First-principles data

We ran DFT-PBEsol on Rb2Ir2Pt2GeSiAs2 (C2) and found that its density is 8.90 g/cm³, its energy above competing phases is 90 meV/atom and its states at Fermi level is 0.29 per eV per atom.

When Ba2MoO5 (Pnma) is calculated with r2SCAN+U, the density is 6.12 g/cm³ and the energy above competing phases is -30 meV/atom.

When Co7NiSi16 (Fm-3m) is calculated with DFT-r2SCAN, the density is 5.08 g/cm³, the energy above competing phases is -1 meV/atom, the cohesive energy is 5.10 eV/atom and the states at Fermi level is 0.31 per eV per atom.

We ran DFT-r2SCAN on H-phase Ti2AlC and found that its density is 4.04 g/cm³, its energy above competing phases is -12 meV/atom, its cohesive energy is 5.93 eV/atom and its states at Fermi level is 0.31 per eV per atom. In the lab, it shows a density of 4.1 g/cm³ (211 MAX phase).

We ran DFT-r2SCAN on Ba2SrCaZr2Nb2O12 (R-3) and found that its density is 5.56 g/cm³ and its cohesive energy is 6.55 eV/atom.

We ran r2SCAN+rVV10 on YBi14MoAs8S12 (Cm) and found that its density is 7.26 g/cm³, its energy above competing phases is 136 meV/atom and its cohesive energy is 3.30 eV/atom.

We ran r2SCAN+rVV10 on zirconium dibromide (ZrBr2) (P-1) and found that its density is 5.04 g/cm³, its energy above competing phases is 60 meV/atom and its cohesive energy is 4.44 eV/atom. Experimentally, ZrBr2 (phase not stated) has a density of 5 g/cm³.

When YMn4Al8 (I4/mmm) is calculated with DFT-r2SCAN, the density is 4.33 g/cm³, the energy above competing phases is -9 meV/atom, the cohesive energy is 3.89 eV/atom and the states at Fermi level is 0.30 per eV per atom.